At the r2SCAN meta-GGA level, a vanadium atom occupying a Zr lattice site in Ga₅IrZr in P4/mmm (1 out of 4) shows a mean density of states in a window of roughly ±0.4 eV centred on E_F of 0.378 states/eV per atom, a degree of spin polarisation around E_F of 11.76 %, a total spin moment per cell of 2.398 μ_B and a highest spin magnetic moment among all atomic sites of 2.035 μ_B.

According to r2SCAN+rVV10, ReLi₂O₃ in R3̄c has a mean density of states in a window of roughly ±0.4 eV centred on E_F of 0.121 states/eV per atom, a degree of spin polarisation around E_F of 14.92 % and a highest spin magnetic moment among all atomic sites of 1.780 μ_B.

According to rVV10, a neutral S vacancy (site 2 of 3) in TaSnS3Se in P3m1 (24-atom cell) (remark: doubtful) has a mean density of states in a window of roughly ±0.4 eV centred on E_F of 0.347 states/eV per atom.

According to HSE03, BiSc₄Se₃ in Pmmm has a mean density of states in a window of roughly ±0.4 eV centred on E_F of 0.498 states/eV per atom.

According to DFT (PBEsol), a Ta atom occupying a Nb lattice site in BiPd₉Nb₂ in P4/mmm (1 out of 4) has a mean density of states in a window of roughly ±0.4 eV centred on E_F of 0.695 states/eV per atom.

According to PBEsol+SOC, Cu₂YP₂ in P4/nmm has a mean density of states in a window of roughly ±0.4 eV centred on E_F of 0.254 states/eV per atom.

At the DFT (PBEsol) level, a Fe atom occupying a Ti lattice site (12-fold site) in Ti₃B₄ in Immm (with 6.67% iron) shows a mean density of states in a window of roughly ±0.4 eV centred on E_F of 0.430 states/eV per atom, a degree of spin polarisation around E_F of 2.19 %, a total spin moment per cell of 0.828 μ_B and a highest spin magnetic moment among all atomic sites of 0.910 μ_B.

According to r2SCAN meta-GGA, a Ru atom occupying a Pt lattice site (site 1 of 3) in CuPt₄La₂Si₃ in C222 (1 out of 12) has a mean density of states in a window of roughly ±0.4 eV centred on E_F of 0.463 states/eV per atom.

At the r2SCAN meta-GGA level, a neutral Pd-on-In antisite (next to 7 Pd and 1 Pt) in In₄Pd₃Pt in R3̄m (32-atom host supercell) shows a mean density of states in a window of roughly ±0.4 eV centred on E_F of 0.339 states/eV per atom.

At the v2-sregTM level, La6As2SeS3 in C2/m shows a mean density of states in a window of roughly ±0.4 eV centred on E_F of 0.463 states/eV per atom.

At the vdW-DF3-opt2 level, Sn₄Ag in Ccce shows a mean density of states in a window of roughly ±0.4 eV centred on E_F of 0.441 states/eV per atom.

According to DFT-LDA, a neutral Ti vacancy (site 1 of 2) in Ti4SnBiN2 in P-6m2 (32-atom cell) has a mean density of states in a window of roughly ±0.4 eV centred on E_F of 0.629 states/eV per atom.